Computed values

Cs$_6$K$_4$Pd$_3$Pt$_2$C$_{10}$ (space group C2/m, monoclinic) was studied in r2SCAN, where its lattice contribution to the thermal conductivity at 300 K, maximized over direction (Boltzmann equation, r2SCAN functional) equals 6.68 W m⁻¹ K⁻¹. Rb2CdSnTe4 (space group I-42m) (temperature: 300) was studied in r2SCAN+rVV10, where its lattice contribution to the thermal conductivity at 300 K, maximized over direction (Boltzmann equation, r2SCAN functional) equals 1.44 W m⁻¹ K⁻¹, its isotropic average of the lattice thermal conductivity tensor at 300 K without isotopic disorder (phonon Boltzmann equation, r2SCAN meta-GGA) equals 1.00 W m⁻¹ K⁻¹, its four-phonon (4ph) share of scattering among the phonons responsible for heat transport at 300 K from the Peierls–Boltzmann equation in r2SCAN equals 10.1 %, its phonon mean free path at 50% cumulative lattice thermal conductivity at 300 K (BTE, r2SCAN) equals 18.3 nm, its lattice thermal conductivity along the a axis at 300 K from the Boltzmann transport equation with r2SCAN equals 0.76 W m⁻¹ K⁻¹ and its κ$_L$ along b at 300 K (r2SCAN, phonon BTE) equals 0.76 W m⁻¹ K⁻¹. HfB (space group R$\bar{3}$m, rhombohedral) was studied in r2SCAN, where its shear modulus G equals 117 GPa and its modulus of elasticity equals 289 GPa. NaAlO2 (space group Pbca) was studied in r2SCAN, where its magnetic moment per atom equals 0.00 Bohr magnetons per atom. Within Boltzmann equation in r2SCAN+U, CuO (space group C2/c, monoclinic) (temperature: 100) (remark: without scattering by spins) is found to have a Tr(κ$_{ph}$)/3 at 100 K from the phonon Boltzmann equation at the r2SCAN+U level of 257.86 W m⁻¹ K⁻¹, a lowest directional κ$_L$ at 100 K (r2SCAN+U, phonon BTE) of 160.54 W m⁻¹ K⁻¹ and a ratio of maximum to minimum directional lattice thermal conductivity at 100 K from the Boltzmann transport equation with r2SCAN+U of 2.20. Cs$_6$Cd$_6$Te$_{11}$ (space group P1, triclinic) (gap: HSE06, wavelength: 589, thickness: 500) was studied in an independent-particle absorption spectrum (r2SCAN+rVV10, shifted to HSE06's gap), where its theoretical absorption onset relative to the band gap equals 0.28 eV and its double refraction for 589 nm light equals 0.264. KLaCu$_2$B$_2$S$_6$ (space group P1, triclinic) was studied in HSE06, where its cell volume per atom equals 22.5 Å^3/atom. Within r2SCAN, CuGaTeS (space group Cc, monoclinic) (temperature: 300) is found to have a lattice contribution to the thermal conductivity at 300 K, maximized over direction (Boltzmann equation, r2SCAN functional) of 9.13 W m⁻¹ K⁻¹, an isotropic average of the lattice thermal conductivity tensor at 300 K without isotopic disorder (phonon Boltzmann equation, r2SCAN meta-GGA) of 8.30 W m⁻¹ K⁻¹, a four-phonon (4ph) share of scattering among the phonons responsible for heat transport at 300 K from the Peierls–Boltzmann equation in r2SCAN of 11.4 %, a phonon mean free path at 50% cumulative lattice thermal conductivity at 300 K (BTE, r2SCAN) of 152.4 nm, a lattice thermal conductivity along the a axis at 300 K from the Boltzmann transport equation with r2SCAN of 8.30 W m⁻¹ K⁻¹ and a κ$_L$ along b at 300 K (r2SCAN, phonon BTE) of 7.14 W m⁻¹ K⁻¹. HoCoSb (space group F$\bar{4}$3m, cubic) was studied in r2SCAN, where its cell volume per atom equals 21.3 Å^3/atom. Within r2SCAN, the (311) surface of Cu3TaTe4 (space group P-43m) (remark: may be polar) is found to have a surface energy γ of 0.55 J/m². WReB$_4$ (space group Pmm2, orthorhombic) was studied in r2SCAN, where its TD-DFT optical penetration depth δ$_p$ at λ = 30.4 nm equals 29.7 nm, its TD-DFT optical penetration depth δ$_p$ at λ = 58.4 nm equals 5.5 nm, its TD-DFT reflectivity R at λ = 30.4 nm equals 0.58 % and its TD-DFT reflectivity R at λ = 58.4 nm equals 46.5 %. Within r2SCAN, YNi4As2 (space group P42/mnm) is found to have an E$_{form}$ of -0.65 eV per atom.